At the r2SCAN+rVV10 level, the band of the symmetric C-H stretch of CH3 bonded to Si (the higher in wavenumber of 2 such; 2 modes per cell) at the reacting site after the step O-H* + HfCl4 → O-HfCl3* + HCl on alpha-cristobalite SiO2(101) with mixed OSiMe3/OH termination (2.4 and 2.4 groups/nm², respectively) (1.6 nm² surface cell) (remark: one of several forms of this termination; the product may have lower forms) shows an average interatomic distance in the bonds that stretch of 1.094 angstrom and a k∥ (Cartesian, interatomic, along the bond) of 30.1 eV/Å².

According to LDA on PBEsol geometries, a random distribution of Ag on the Cu sublattice of copper in No. 225 (defect-to-lattice-site ratio 12.0:100) has a DOS at EF of 0.30 states/(eV atom).

At the DD-RSH-CAM level, Sn on S's site in zinc-blende ZnS in F-43m shows a r_min(Sn–S), charge state q = +4 of 2.60 angstrom, an off-centre displacement of the Sn atom at charge +4 of 1.58 angstrom, a r_min(Sn–S), charge state q = +3 of 2.67 angstrom, an off-centre displacement of the Sn atom at charge +3 of 1.19 angstrom, a r_min(Sn–Zn), charge state q = +1 of 2.70 angstrom and an off-centre displacement of the Sn atom at charge +1 of 0.01 angstrom.

At the r2SCAN level, a sulfur interstitial defect (S_i) in platinum dialuminide in No. 225 (most stable site, S replaces Pt and kicks it off its lattice site, S bonded to 8 Al, displaced Pt off-lattice, S from H2S releasing H2) (remark: not checked against measurements; the lowest interstitial has a host atom off its site, which may take a high barrier to reach; in the undisturbed crystal it would dissolve less, bind to vacancies much more strongly and perhaps move faster) shows an energy of solution ΔE_sol (ZPE not included) of 0.04 eV and a ZPE-corrected solution energy of -0.07 eV.